gaseous Ge(NMe2)3⁺ (singlet, cation of: tris(dimethylamido)germanium) was studied in ωB97X-D3(BJ), where its zero-point energy equals 6.834 eV. AlMeCl2 adsorbed on bare monoclinic ZrO2(-111) (coverage 0.75 per nm², intact) was studied in HSE06-D3//r²SCAN+rVV10 (remark: not checked against measurements; counts from the monomer, though the vapour can be largely dimers), where its electronic adsorption energy ΔE_ads, exothermic negative equals -3.53 eV. Within r2SCAN, P in hcp Ru at the symmetric tilt grain boundary with boundary plane (112̄2) and rotation axis [11̄00] (substituting on the most open Ru site, one solute atom per 0.95 nm²) (remark: this method missed its lab check) is found to have an impurity segregation energy with respect to the substitutional position in bulk Ru (negative = attractive) of -0.31 eV. the reaction MoO2Cl2* → MoO2Cl* + Cl* on Si-terminated hexagonal MoSi2(10-11) was studied in harmonic transition-state theory on RPBE//rev-vdW-DF2, where its log₁₀ of the forward rate constant kf (s⁻¹) at 200 °C equals 9.5, its log₁₀ of the forward rate constant kf (s⁻¹) at 300 °C equals 10.0, its log₁₀ of the forward rate constant kf (s⁻¹) at 400 °C equals 10.3, its log10 of the reverse rate constant in s⁻¹ at 300 °C, per site at unit coverages equals 6.1 and its log10 of the reaction probability per incident gas molecule at 300 °C equals 0.0. Within LDA, few-layer WS₂ (4 layers) with AbA CaC AcA CaC stacking order (sites lettered from the bottom, anions in capitals) (remark: not checked against measurements; the LDA lacks long-range dispersion) is found to have an interlayer binding energy per interface of 12.48 meV/Å^2. Within r²SCAN on r²SCAN+rVV10 geometries, the reaction Si-H + CH3OH → Si-OCH3 + H2 of one molecule with one Si-H bond in hydrogenated amorphous silicon carbonitride (SiCN:H) with 39% H (modelled as Si36N22C28H54) (at one 1.5 Å bond picked for a low transition state, with the attacked Si bonded to 2 H, 1 N and 1 C, and the leaving H to 1 Si) (remark: the same calculation in r2SCAN+rVV10 missed its lab check on reaction energies; the glass is a bond-switching model) is found to have an E(reacted glass) + E(gas-phase by-product) − E(pristine glass) − E(gas-phase reactant) of -0.88 eV. One impact of a neutral 15 eV Ar atom on pristine monoclinic HfO₂(1̄11) (incident along the normal, aimed at a point 0.1 Å from the highest atom, which is O, on a line that passes 0.10 Å from O at the top and 1.82 Å from Hf 0.9 Å below the top, slab at 0 K, depths below the host's highest atom, negative above it) was studied in r²SCAN molecular dynamics (remark: one trajectory, not a mean), where its depth of the projectile at t = 93.8 fs equals -1.77 Å and its depth of the projectile at t = 120.8 fs equals -2.41 Å. An In atom (bonded to 6 O at 2.08 to 2.29 Å) in amorphous In-Ga-Zn-O (In:Ga:Zn = 4:2:3) (defect-free, quenched sample 5) was studied in r2SCAN (remark: such values missed their lab check, which had only other elements; a learned potential made the glass), where its ¹¹⁵In quadrupolar coupling constant C_Q equals -258 MHz and its EFG asymmetry parameter η equals 0.57. Within r²SCAN+rVV10, the etch step (*Si)2SiCl2 + F2(g) → (*Si)SiCl2F + *SiF (F2 breaking the Si-Si back bond; once the site has reacted with 1 Cl2) on Si(111) with one Cl bonded to every outermost Si atom (1.15 nm² cell) (remark: not checked against measurements; an adsorbed atom starts beneath the surface; includes the strain of a crowded layer; other bonds change too) is found to have a reaction energy with the separated reactants as the zero of energy of -7.67 eV. Ni diffusion along the Σ7 (321)[-111] symmetric tilt grain boundary in bcc W was studied in PBEsol (remark: the same calculation in r2SCAN missed its lab check), where its sum of migration energy along [1̄11] and any defect formation energy equals 0.80 eV, its sum of migration energy along [14̄5] and any defect formation energy equals 4.18 eV, its activation energy difference relative to bulk diffusion, along the easiest direction equals -3.97 eV and its Ea,gb(min) − Ea,bulk + ΔE_seg equals -5.33 eV. The reaction Si-H + NH3 → Si-NH2 + H2 of one molecule with one Si-H bond in amorphous hydrogenated silicon carbide (a-SiC:H) containing 42 at.% hydrogen (Si₄₀C₄₄H₆₀ model) (at one 1.49 Å bond picked as typical, with the attacked Si bonded to 2 H and 2 C, and the leaving H to 1 Si) was studied in r²SCAN on r²SCAN+rVV10 geometries (remark: the same calculation in r2SCAN+rVV10 missed its lab check on reaction energies; the glass is a bond-switching model), where its E(reacted glass) + E(gas-phase by-product) − E(pristine glass) − E(gas-phase reactant) equals 0.12 eV. Within harmonic transition-state theory on RPBE//rev-vdW-DF2, the reaction Ir(acac)(CO)2* → Ir(CO)2* + acac* on Ir(111) precovered with 2.5 acac per nm² (1.61 nm² cell, acac: acetylacetonate) (remark: DFT didn't follow the whole path; may be too fast, as any rise to the separated fragments isn't counted) is found to have a log10 of the probability of reaction per impinging gas molecule at 300 °C, provided the layer does not block it of -39.9. The reaction [C2F3O2]* + HfCp(NMe2)3 → NMe2* + [C2F3O2]Hf(C5H5)(NMe2)2* (HfCp(NMe2)3 = (cyclopentadienyl)tris(dimethylamido)hafnium) at a full inhibitor layer of CF3COOH (bound by CF3COOH → C2O2F3* + ½ H2; 6.1 per nm²), less one molecule per cell, on clean (111) surface of copper (1.48 nm² cell) was studied in rev-vdW-DF2//r²SCAN+rVV10 (remark: not checked against measurements), where its ΔE_rxn (separated reactants → adsorbed products) equals -1.05 eV. the gas-phase dissociative electron attachment e⁻ + MoCl5(NHMe) → MoCl5 + NHMe⁻ was studied in B2GP-PLYP-D3(BJ)//ωB97X-D3(BJ) (remark: not checked against measurements), where its thermochemical threshold Eth(0 K) equals 1.54 eV. Within r²SCAN with HSE06 band edges, Li on Si's site in α-Si3N4 (P31c) (on the 6c site with 4 N neighbours at a mean 1.74 Å) (remark: a charge may not be stable; the carriers may be the host's own; the host's gap may be too narrow) is found to have a (3+/2+) CTL above the VBM of 0.09 eV and a (3+/2+) CTL below the CBM of 6.04 eV. Within r²SCAN ΔSCF on r²SCAN+rVV10 geometries, a Cl atom (in Cl4Ta; bonded to Ta; one of 2 alike) of reacted TaCl5 (split into Cl4Ta (on Mo and O) and Cl (on Mo)) on O-covered Mo(110) (0.50 ML, threefold sites, 2×1) (coverage 0.89 per nm²) (remark: not checked against measurements; other products may be lower) is found to have a Cl 2p3/2 binding energy plus the adsorbate-free surface's work function, minus the mean 2p3/2 binding energy of the inequivalent Cl atoms bonded to Ta in gaseous TaCl₅ of -2.47 eV, an initial-state part of the Cl 2p3/2 shift (relative to Cl bonded to Ta in gaseous TaCl5, the mean over its unlike such atoms, after adding the adsorbate-free surface's work function) of -0.63 eV and a final-state (screening) part of the Cl 2p3/2 shift (relative to Cl bonded to Ta in gaseous TaCl5, the mean over its unlike such atoms, after adding the adsorbate-free surface's work function) of -1.84 eV. Within harmonic transition-state theory on optB88-vdW//rev-vdW-DF2, the decomposition of surface-bound CH₂CO to surface-bound CH₂C and oxygen adatom on Rh(111) (remark: the same calculation in rev-vdW-DF2 missed its lab check on barriers) is found to have a log₁₀ of the forward rate constant kf (s⁻¹) at 200 °C of -1.0, a log₁₀ of the forward rate constant kf (s⁻¹) at 300 °C of 1.4, a log₁₀ of the forward rate constant kf (s⁻¹) at 400 °C of 3.1, a log10 of the reverse rate constant in s⁻¹ at 300 °C, per site at unit coverages of -0.8 and a log10 of the reaction probability per incident gas molecule at 300 °C of -1.9. Within r²SCAN+rVV10, a pseudomorphic Ni overlayer on clean MgO(100) is found to have a biaxial misfit strain relative to the film's own fcc (100) plane (tensile positive) of 21.0 % and an in-plane misfit strain with respect to bcc (100) of the same atomic volume (positive in tension) of 7.8 %. loss of one Cl atom from adsorbed WO₂Cl₂ to the surface, forming WO₂Cl* and Cl*, on Si-terminated WSi₂(112) in the tetragonal phase was studied in rev-vdW-DF2 (remark: this method puts whole depositions too far uphill), where its ΔEr (each adsorbed species calculated separately) equals -0.85 eV. the Si-terminated fluorite NiSi2(111) / 7 atomic planes of Ta-terminated rock-salt TaN(111) / Si-terminated fluorite NiSi2(111) junction (listed from the bottom up, matched at 3:4:3 surface cells, strained by up to 3%, each crystal's close-packed rows turned from the last one's by 30° then 30°, the two leads aligned) was studied in PBEsol + Landauer transport (remark: the same calculation in r2SCAN missed its lab check on sharp joins of pure metals; an idealized interface), where its specific resistance equals 4.19 fΩ m², its average probability of electron reflection equals 75.6 % and its area-normalised Landauer conductance, G/A equals 0.1804 ×10¹⁵ S/m². An In atom (bonded to 5 O; 3.76 Å from the defect) at an O vacancy (charge 0; the missing O was bonded to 1 In and 2 Ga; nearest metals Ga at 1.4 Å, Ga at 1.6 Å, In at 2.6 Å, In at 3.8 Å and In at 3.9 Å) in a-In-Ga-O (cation ratio In:Ga = 1:1) was studied in r2SCAN (remark: not checked against measurements; a learned potential made the glass; with the core hole its sign may differ), where its ΔEB(In 1s, initial state) with respect to the pristine-film In average equals -0.22 eV and its initial-state indium 1s core-electron binding energy minus that of the same atom without the defect equals -0.19 eV. An In atom (bonded to 5 O; 3.33 Å from the defect) (the higher in coupling of 2 such) at an O vacancy holding one H (charge -1; as H on metal; the missing O was bonded to 2 In, 1 Ga and 1 Zn; nearest metals In at 2.0 Å, Zn at 2.0 Å, Ga at 2.5 Å, In at 2.6 Å and Zn at 3.1 Å) in amorphous In-Ga-Zn-O (In:Ga:Zn = 1:3:6) was studied in r2SCAN (remark: such values missed their lab check, which had only other elements; a learned potential made the glass; the structure isn't a minimum in HSE06; metals trap two of the electrons, and in HSE06 such forms are almost never as stable as charge +1; includes a lasting rearrangement of the glass), where its ¹¹⁵In quadrupolar coupling constant C_Q equals 229 MHz and its EFG asymmetry parameter η equals 0.47. H in an interstitial position (Hᵢ) in AlAs (charge +1, Cs but nearly C3v symmetry, local vibrational mode: the 5th highest of 6, a bend or wag of H across its bonds to As and Al, in a phonon gap) was studied in r2SCAN, where its kinetic energy distribution (KED) fraction for the H atom in the defect equals 0.64, its fraction of the mode's kinetic energy on a nearby Al atom (larger contribution of 2 such atoms) equals 0.05, its mode kinetic energy fraction on the smaller contributor of 2 nearby Al atoms equals 0.02, its fractional contribution to the kinetic energy of the mode from one aluminum atom located 1.82 Å from the defect hydrogen equals 0.02 and its angle of the mode eigenvector to a ⟨110⟩ axis at the defect's hydrogen atom equals 15 deg. An In atom (bonded to 6 O at 2.08 to 2.42 Å; 3.3 Å from the defect's centre; 4.4 Å into the amorphous InGaZnO4 from the interface) at a Ga vacancy with added 2 H (charge -1; 2.0 Å into the amorphous InGaZnO4 from the interface) in a stack of a-Al₂O₃/a-InGaZnO₄ stack was studied in PBEsol ΔSCF on HSE06 geometries (remark: atoms' shifts narrowly missed their lab check; one small model of the interface; includes a wider rearrangement of the stack; a lower structure may be missing), where its In 3d BE shift vs. the same atom without the defect equals -0.31 eV, its initial-state In 3d binding energy shift relative to the same atom in the defect-free structure equals -0.35 eV and its final-state contribution to the In 3d core-level shift relative to the same atom without the defect equals 0.04 eV. wurtzite GaN with B on 4.17% of the cation sites ((0001) film at -2% biaxial strain, one quasi-random Ga46B2N48 cell, uniform polarization reversal through the layered hexagonal structure) was studied in r2SCAN, where its c-axis spontaneous polarization, half the polarization change on switching equals 144.0 μC cm⁻². An In atom (bonded to 5 O; to 6 O without the defect; 3.10 Å from the defect) at interstitial H (charge +1; as a hydroxyl; nearest metals Ga at 2.3 Å, Ga at 2.6 Å, In at 2.8 Å, In at 3.1 Å and In at 3.1 Å) in a-InGaZnO₄ (cooling rate 3 K/ps) was studied in HSE06 on r²SCAN geometries (remark: such values missed their lab check, which had only other elements; a learned potential made the glass), where its ¹¹⁵In quadrupolar coupling constant C_Q equals -229 MHz. A C atom (bonded to 3 H and O) of intact adsorbed MeOH on clean (110)-oriented InP surface (coverage 0.68 per nm²) was studied in r²SCAN ΔSCF on r²SCAN+rVV10 geometries (remark: its lab check passed, but had no case like this), where its C 1s binding energy (referenced to the vacuum level of the adsorbate-free surface, calibrated to one measured line) equals 291.68 eV. Within PBEsol, the tetragonal P42/nmc phase of ZrO₂ in which yttrium replaces 6.25% of the cations, filling consecutive cation planes normal to the polar phase's b axis one at a time, and 1.56% of the oxygen atoms are removed for charge balance (stress-free, Zr30Y2O63 cell) is found to have an ε∞ (mean) of 5.50. Mn-for-Ti substitution at the (100) 180° domain wall of tetragonal BaTiO₃ (with a and b clamped to SrTiO3, charge 0, defect at (0.5, 0.5, 0.5) of the non-polar parent's cell, one defect per 65 Å² of wall, wall moving held flat) was studied in HSE06 on r²SCAN+rVV10 geometries (remark: not checked against measurements; may not be converged with the cell's length), where its activation energy of the single wall step that crosses the defect, taken in the easier direction equals 0.448 eV, its Ea for the wall step through the defect, harder direction equals 0.448 eV, its Ea for domain-wall motion past the defect (overall, easy direction) equals 0.448 eV, its overall barrier to wall passage through the defect, higher-barrier direction equals 0.448 eV and its domain-wall propagation barrier in the absence of the defect, at equal wall area equals 0.413 eV. Within harmonic transition-state theory on optB88-vdW//rev-vdW-DF2, SiH₂Cl₂(ads) → SiH₂Cl(ads) + Cl(ads) on Si-terminated Mo₃Si(110) (remark: the same calculation in rev-vdW-DF2 missed its lab check on barriers) is found to have a log₁₀ of the forward rate constant kf (s⁻¹) at 200 °C of 9.1, a log₁₀ of the forward rate constant kf (s⁻¹) at 300 °C of 9.7, a log₁₀ of the forward rate constant kf (s⁻¹) at 400 °C of 10.1, a log10 of the reverse rate constant in s⁻¹ at 300 °C, per site at unit coverages of 9.7 and a log10 of the reaction probability per incident gas molecule at 300 °C of 0.0. the P21/c monoclinic phase of ZrO₂ with Bi dopants at 12.5% of cation sites and charge-neutralizing O vacancies at 3.12% of sites (stress-free, one quasi-random Zr28Bi4O62 cell) was studied in PBEsol, where its mean strain-clamped static permittivity, electronic plus ionic equals 22.5, its minimum principal static dielectric constant (clamped, constant strain) equals 19.0, its ε2^S (static, ε1^S ≤ ε2^S ≤ ε3^S, principal values) equals 22.8 and its largest principal static relative permittivity ε^S equals 25.6. An O atom (neighbours Ga at 1.88 Å (which has 5 O), Ga at 2.04 Å (5 O), In at 2.15 Å (6 O); 2.49 Å from the defect) at an O vacancy (charge 0; the missing O was bonded to 1 In and 2 Ga; nearest metals Ga at 2.0 Å, In at 2.1 Å, Ga at 2.3 Å, In at 2.4 Å and In at 3.2 Å) in a-In-Ga-O (cation ratio In:Ga = 2:1) was studied in HSE06 ΔSCF on r²SCAN geometries (remark: not checked against measurements; a learned potential made the glass), where its O 1s binding energy relative to the average for oxygen in the defect-free film equals 0.18 eV.